First-principles data

With r²SCAN, we obtain for monoclinic AgF (space group P2₁/m) a mean Bader effective charge QB of Ag of 0.74 e and a mean Bader effective charge QB of F of -0.74 e.

With r²SCAN, we obtain for orthorhombic Na₂VAs₂ (space group Ibam) a mean Bader effective charge QB of Na of 0.84 e, a mean Bader effective charge QB of V of 1.09 e and a mean Bader effective charge QB of As of -1.38 e.

With r²SCAN, we obtain for tetragonal Sc₂Ni₄GaGe₃ (space group P4̄m2) a mean Bader effective charge QB of Sc of 1.63 e, a mean Bader effective charge QB of Ni of -0.54 e, a mean Bader effective charge QB of Ga of 0.14 e and a mean Bader effective charge QB of Ge of -0.41 e.

With r²SCAN, we obtain for trigonal Cr₂Zn₉Ga₃ (space group P3̄m1) a mean Bader effective charge QB of Cr of 0.50 e, a mean Bader effective charge QB of Zn of -0.05 e and a mean Bader effective charge QB of Ga of -0.18 e.

With r²SCAN, we obtain for Ag4ZnIn (space group P4/mmm) a mean Bader effective charge QB of Ag of -0.16 e, a mean Bader effective charge QB of Zn of 0.34 e and a mean Bader effective charge QB of In of 0.31 e.

With r²SCAN, we obtain for CaIrIn5 (space group P4/mmm) a mean Bader effective charge QB of Ca of 1.29 e, a mean Bader effective charge QB of Ir of -1.37 e and a mean Bader effective charge QB of In of 0.02 e.

Calculations on CuMg2O3 (space group Immm) with r2SCAN+U yield a mean Bader effective charge QB of Cu of 1.17 e, a mean Bader effective charge QB of Mg of 1.75 e and a mean Bader effective charge QB of O of -1.55 e.

With r2SCAN+U, we obtain for Sr2Ca2Bi2Cu3O10 (space group I4/mmm) a mean Bader effective charge QB of Sr of 1.61 e, a mean Bader effective charge QB of Ca of 1.57 e, a mean Bader effective charge QB of Bi of 1.64 e, a mean Bader effective charge QB of Cu of 1.06 e and a mean Bader effective charge QB of O of -1.28 e.

With r²SCAN, we obtain for PbPaWO6 (space group P-31c) a mean Bader effective charge QB of Pb of 1.52 e, a mean Bader effective charge QB of Pa of 2.90 e, a mean Bader effective charge QB of W of 2.83 e and a mean Bader effective charge QB of O of -1.21 e.

Calculations on triclinic C₁₁H₈N₃NiS₄ (space group P1̄) with r2SCAN+rVV10 yield a mean Bader effective charge QB of Ni of 0.58 e, a mean Bader effective charge QB of C of 0.21 e, a mean Bader effective charge QB of N of -1.32 e, a mean Bader effective charge QB of H of 0.18 e and a mean Bader effective charge QB of S of -0.08 e.

With r²SCAN, we obtain for SrMgPdSn2 (space group P4/nmm) a mean Bader effective charge QB of Sr of 1.41 e, a mean Bader effective charge QB of Mg of 1.42 e, a mean Bader effective charge QB of Pd of -0.97 e and a mean Bader effective charge QB of Sn of -0.93 e.

With r2SCAN+U+rVV10, we obtain for monoclinic RbTiVBr₆ (space group C2/c) a mean Bader effective charge QB of Rb of 0.87 e, a mean Bader effective charge QB of Ti of 1.81 e, a mean Bader effective charge QB of V of 1.36 e and a mean Bader effective charge QB of Br of -0.67 e.

With r²SCAN, we obtain for orthorhombic Ti₆SnSb (space group Amm2) a mean Bader effective charge QB of Ti of 0.58 e, a mean Bader effective charge QB of Sn of -1.71 e and a mean Bader effective charge QB of Sb of -1.76 e.

With r2SCAN+U, we obtain for monoclinic YTiSi₂O₇ (space group C2) a mean Bader effective charge QB of Y of 2.31 e, a mean Bader effective charge QB of Ti of 2.13 e, a mean Bader effective charge QB of Si of 3.33 e and a mean Bader effective charge QB of O of -1.58 e.

With r²SCAN, we obtain for hexagonal Hf₄InC₂Te (space group P6̄m2) a mean Bader effective charge QB of Hf of 1.68 e, a mean Bader effective charge QB of In of -0.95 e, a mean Bader effective charge QB of C of -2.30 e and a mean Bader effective charge QB of Te of -1.15 e.

With r2SCAN+U+rVV10, we obtain for rhombohedral Li₂CaMnI₆ (space group R3) a mean Bader effective charge QB of Li of 0.91 e, a mean Bader effective charge QB of Ca of 1.52 e, a mean Bader effective charge QB of Mn of 1.24 e and a mean Bader effective charge QB of I of -0.76 e.

Calculations on double perovskite LiPr₂IrO₆ with r²SCAN yield a mean Bader effective charge QB of Li of 0.90 e, a mean Bader effective charge QB of Pr of 2.23 e, a mean Bader effective charge QB of Ir of 1.95 e and a mean Bader effective charge QB of O of -1.22 e.

Calculations on orthorhombic ordered Hf₀.₇₅Ti₀.₂₅Ru (space group Pmmm) with r²SCAN yield a mean Bader effective charge QB of Hf of 1.57 e, a mean Bader effective charge QB of Ti of 1.46 e and a mean Bader effective charge QB of Ru of -1.54 e.

With r2SCAN+rVV10, we obtain for La2Sb2TeS (space group P4mm) a mean Bader effective charge QB of La of 1.71 e, a mean Bader effective charge QB of Sb of -0.49 e, a mean Bader effective charge QB of Te of -1.12 e and a mean Bader effective charge QB of S of -1.32 e.

With r2SCAN+rVV10, we obtain for triclinic C₂₆H₁₂N₄S₂ (space group P1̄) a mean Bader effective charge QB of C of 0.13 e, a mean Bader effective charge QB of H of 0.09 e, a mean Bader effective charge QB of N of -1.24 e and a mean Bader effective charge QB of S of 0.29 e.

With r2SCAN+rVV10, we obtain for C10H13N3O3 (space group P21) a mean Bader effective charge QB of C of 0.33 e, a mean Bader effective charge QB of H of 0.10 e, a mean Bader effective charge QB of O of -0.78 e and a mean Bader effective charge QB of N of -0.77 e.

Calculations on low-temperature Ag₇PS₆ argyrodite with r²SCAN yield a mean Bader effective charge QB of Ag of 0.40 e, a mean Bader effective charge QB of P of 1.43 e and a mean Bader effective charge QB of S of -0.71 e.

Calculations on monoclinic Na₃ThF₇ (space group Cm) with r²SCAN yield a mean Bader effective charge QB of Na of 0.91 e, a mean Bader effective charge QB of Th of 2.98 e and a mean Bader effective charge QB of F of -0.82 e.

With r²SCAN, we obtain for orthorhombic Ca₃Ag₂Sn₃ (space group Cmcm) a mean Bader effective charge QB of Ca of 1.39 e, a mean Bader effective charge QB of Ag of -0.77 e and a mean Bader effective charge QB of Sn of -0.87 e.

Calculations on monoclinic Cs₂HfMo₃O₁₂ (space group C2/c) with r²SCAN yield a mean Bader effective charge QB of Cs of 0.92 e, a mean Bader effective charge QB of Hf of 2.80 e, a mean Bader effective charge QB of Mo of 2.72 e and a mean Bader effective charge QB of O of -1.07 e.

With r2SCAN+U+rVV10, we obtain for rhombohedral HgMnCl₄ (space group R3̄m) a mean Bader effective charge QB of Hg of 0.94 e, a mean Bader effective charge QB of Mn of 1.46 e and a mean Bader effective charge QB of Cl of -0.60 e.

With r²SCAN, we obtain for tetragonal SrPdGaSi₂ (space group I4̄m2) a mean Bader effective charge QB of Sr of 1.35 e, a mean Bader effective charge QB of Pd of -0.78 e, a mean Bader effective charge QB of Ga of 0.15 e and a mean Bader effective charge QB of Si of -0.36 e.

With r²SCAN, we obtain for Ca4PdGa3 (space group Pmm2) a mean Bader effective charge QB of Ca of 1.34 e, a mean Bader effective charge QB of Pd of -1.60 e and a mean Bader effective charge QB of Ga of -1.25 e.

With r²SCAN, we obtain for Ca3Au4Zn4 (space group Immm) a mean Bader effective charge QB of Ca of 1.45 e, a mean Bader effective charge QB of Au of -1.20 e and a mean Bader effective charge QB of Zn of 0.12 e.

Calculations on orthorhombic LaAg₂In₃ (space group Immm) with r²SCAN yield a mean Bader effective charge QB of La of 1.42 e, a mean Bader effective charge QB of Ag of -0.65 e and a mean Bader effective charge QB of In of -0.04 e.

With r²SCAN, we obtain for tetragonal BaZn₂SnGe (space group I4mm) a mean Bader effective charge QB of Ba of 1.25 e, a mean Bader effective charge QB of Zn of 0.04 e, a mean Bader effective charge QB of Sn of -0.56 e and a mean Bader effective charge QB of Ge of -0.77 e.

Calculations on tetragonal Gd₂Cu₂In (space group P4/mbm) with r²SCAN yield a mean Bader effective charge QB of Gd of 1.41 e, a mean Bader effective charge QB of Cu of -1.03 e and a mean Bader effective charge QB of In of -0.77 e.